Ba4AgIn (space group No. 123), Cd substitutional on Ag (Cd_Ag), 1 in 4
functional: r²SCAN+SOC
density of electronic states g(E) within roughly 0.4 eV on either side of the Fermi level: 0.971 states/eV per atom

TaRh(001) surface (space group No. 51), 4.8 Å film
functional: r²SCAN
density of electronic states g(E) within roughly 0.4 eV on either side of the Fermi level: 1.073 states/eV per atom

Mg6InAl (space group No. 123), Ag substitutional on Mg (Ag_Mg) (next to 2 Al, 2 In and 8 Mg), 16.7% Ag
functional: LDA
density of electronic states g(E) within roughly 0.4 eV on either side of the Fermi level: 0.385 states/eV per atom

B2 TiRu (space group No. 221), Rh substitutional on Ti (Rh_Ti), 1 in 16
functional: HSE06
density of electronic states g(E) within roughly 0.4 eV on either side of the Fermi level: 0.330 states/eV per atom

Y4As3Te (space group No. 47), I substitutional on Te (I_Te), 1 in 4
functional: r²SCAN+rVV10
density of electronic states g(E) within roughly 0.4 eV on either side of the Fermi level: 0.257 states/eV per atom

β′-Mg9Si5, Cd substitutional on Mg (Cd_Mg) (4-fold site), 1 in 18
functional: HSEsol
density of electronic states g(E) within roughly 0.4 eV on either side of the Fermi level: 0.048 states/eV per atom

Ti2Co3Al3 (space group No. 99)
functional: HSE06
density of electronic states g(E) within roughly 0.4 eV on either side of the Fermi level: 0.396 states/eV per atom

PdIn (space group No. 221), Fe substitutional on Pd (Fe_Pd), 25% Fe
functional: HSE06
density of electronic states g(E) within roughly 0.4 eV on either side of the Fermi level: 0.279 states/eV per atom
spin polarization near the Fermi level: -10.06 %
net spin magnetic moment per cell: 2.273 μB
largest local spin magnetic moment μ_spin: 2.937 μB